Simulation summary

The reaction O-H* + Ni(dmap)2 → O-Ni(dmap)* + Hdmap (Ni(dmap)2 = bis(1-dimethylamino-2-propoxo)nickel) on amorphous SiO2 with 4.1 OH per nm² (1.45 nm² cell, gas at 10 Pa) was studied in transition-state theory on rev-vdW-DF2//r2SCAN+rVV10 (remark: not checked against measurements; one patch of a glass that a learned potential made; the slab has a lower form; with estimated vibrations), where its Arrhenius activation energy for desorption of the gaseous product at 250 °C equals 1.02 eV and its log10(k_des/s⁻¹) of the gaseous product at 250 °C equals 10.1. Within transition-state theory on rev-vdW-DF2//r2SCAN+rVV10, the reaction RuCp2 → C10H9Ru* + H* (by C-H scission, and then H2O leaves to the gas, taking the surface's OH with it; RuCp2 = bis(cyclopentadienyl)ruthenium) on amorphous MoO3 with 4.1 OH per nm² (a model of molybdenum's native oxide) (1.46 nm² cell, gas at 10 Pa) (remark: not checked against measurements; a structure isn't fully relaxed; one patch of a glass that a learned potential made; the path was followed in a higher electronic state; with estimated vibrations) is found to have an Arrhenius activation energy for desorption of the gaseous product at 250 °C of 1.53 eV and a log10(k_des/s⁻¹) of the gaseous product at 250 °C of 2.4. The reaction C11H19O2* + H2 → Hthd + H* at a full inhibitor layer of 2,2,6,6-tetramethyl-3,5-heptanedione (enol) (bound by Hthd → C11H19O2* + ½ H2; 1.9 per nm²) on bare Ru(0001) (1.57 nm² cell, gas at 10 Pa) was studied in transition-state theory on rev-vdW-DF2//r2SCAN+rVV10 (remark: r2SCAN+rVV10 missed its lab check on layers' densities and losses), where its Arrhenius activation energy for desorption of the gaseous product at 250 °C equals 1.21 eV and its log10(k_des/s⁻¹) of the gaseous product at 250 °C equals 10.1. The reaction C4H10O3P* + H2O → BuPO3H2 + OH* at a full inhibitor layer of butylphosphonic acid (bound by BuPO3H2 → PC4H10O3* + ½ H2; 5.6 per nm²) on bare TiN(100) surface (1.78 nm² supercell, gas pressure 10 Pa) was studied in transition-state theory on r2SCAN+rVV10 (remark: this method missed its lab check on layers' densities and losses), where its Arrhenius activation energy for desorption of the gaseous product at 250 °C equals 1.01 eV, its base-10 logarithm of the Arrhenius A factor for release of the gaseous product from the surface, in s⁻¹, at 250 °C equals 22.2 and its log10(k_des/s⁻¹) of the gaseous product at 250 °C equals 12.4. Within transition-state theory on optB88-vdW//r2SCAN+rVV10, the reaction [C6H6N]* + SiH(NMe2)3 → NMe2* + [C6H6N]SiH(NMe2)2 (SiH(NMe2)3 = tris(dimethylamino)silane) at a full inhibitor layer of aniline (bound by aniline → C6H6N* + ½ H2; 5.4 per nm²) on bare copper(111) (1.48 nm² supercell, gas pressure 10 Pa) (remark: not checked against measurements; a surface atom is drawn up, over an unknown barrier; with estimated vibrations) is found to have an Arrhenius activation energy for desorption of the gaseous product at 250 °C of 0.95 eV and a log10(k_des/s⁻¹) of the gaseous product at 250 °C of 9.2. Within transition-state theory on HSE06-D3(BJ)//r2SCAN+rVV10, the reaction Ru(cymene)(chd·H)* + H2 → RuH(cymene)* + chd·H2 on β-Si3N4(0001) with 6.0 OH and 6.0 NH per nm², carrying the product of O-H* + Ru(cymene)(chd) → O-Ru(cymene)(chd·H)* (1.50 nm² supercell, gas pressure 10 Pa) (remark: not checked against measurements; the slab has a lower form) is found to have an Arrhenius activation energy for desorption of the gaseous product at 250 °C of 0.38 eV and a log10(k_des/s⁻¹) of the gaseous product at 250 °C of 12.9. Within transition-state theory on rev-vdW-DF2//r2SCAN+rVV10, the reaction C6H15O3Si* + H2 → Si(nPr)(OMe)3 + H* at a full inhibitor layer of trimethoxy(propyl)silane (bound by Si(nPr)(OMe)3 → SiC6H15O3* + ½ H2; 1.8 per nm²) on bare platinum(111) (1.67 nm² supercell, gas pressure 10 Pa) (remark: r2SCAN+rVV10 missed its lab check on layers' densities and losses) is found to have an Arrhenius activation energy for desorption of the gaseous product at 250 °C of 0.99 eV and a log10(k_des/s⁻¹) of the gaseous product at 250 °C of 9.0. Within transition-state theory on r2SCAN+rVV10, the reaction C6H15OSi* + H2O → C6H16OSi + OH* at a full inhibitor layer of butyl(dimethylamino)dimethylsilane (bound by SiMe2(nBu)(NMe2) + H* → SiC6H15* + C2H7N; 2.5 per nm²) on OH-terminated amorphous HfO2 (6.7 OH nm⁻²) (1.19 nm² supercell, gas pressure 10 Pa) (remark: this method missed its lab check on layers' densities and losses; one patch of a glass that a learned potential made; other bonds change too) is found to have an Arrhenius activation energy for desorption of the gaseous product at 250 °C of 1.11 eV, a base-10 logarithm of the Arrhenius A factor for release of the gaseous product from the surface, in s⁻¹, at 250 °C of 19.6 and a log10(k_des/s⁻¹) of the gaseous product at 250 °C of 9.0.